Sr(VO)2(PO4)2 [#43] by r²SCAN+U => vibrational free energy (50 K) 88 meV/atom, vibrational free energy (100 K) 87 meV/atom, vibrational free energy (200 K) 80 meV/atom, vibrational free energy (298 K) 67 meV/atom, vibrational free energy (600 K) -5 meV/atom, vibrational free energy (1000 K) -154 meV/atom
Rb4MnBr6 [R-3c] by r²SCAN+U+rVV10 => rms displacement along one axis at 298 K (Rb) 0.169 Å, rms displacement along one axis at 298 K (Mn) 0.134 Å, rms displacement along one axis at 298 K (Br) 0.151 Å
Zn2InPN4 [#31], at a temperature of 600 K by r²SCAN => frequency below which heat is carried in 100 nm grains (50%) 79 cm-1, frequency below which heat is carried in 100 nm grains (90%) 153 cm-1
Cd3Se2S [#9] by r²SCAN+rVV10 and r²SCAN => elastic constant (C44) 12.9 GPa, elastic constant (C55) 12.8 GPa, elastic constant (C66) 17.7 GPa, elastic constant (C15) 6.9 GPa, elastic constant (C25) -6.8 GPa, elastic constant (C35) -0.1 GPa
BiInSe2 [#160], at a temperature of 300 K by r²SCAN+rVV10 => cubic forces at classical thermal displacements percent of harmonic 25, four phonon percent of heat carrying phonons scattering 11, tunnelling percent of conductivity 12
Al4SiO8 [#12] by r²SCAN => mean phonon frequency (Al) 461 cm-1, mean phonon frequency (Si) 483 cm-1, mean phonon frequency (O) 546 cm-1
tin(II) iodide (SnI2) [#12], holes in the valence band by r²SCAN + spin-orbit coupling => Seebeck coefficient at 300 K (doping 1e+18 per cm³) 510 μV/K, Seebeck coefficient at 300 K (doping 1e+19 per cm³) 316 μV/K, Seebeck coefficient at 300 K (doping 1e+20 per cm³) 149 μV/K, Seebeck coefficient at 300 K (doping 1e+21 per cm³) 53 μV/K
SrGaAsO [#186] by r²SCAN => mean phonon frequency (Sr) 129 cm-1, mean phonon frequency (Ga) 189 cm-1, mean phonon frequency (As) 164 cm-1, mean phonon frequency (O) 388 cm-1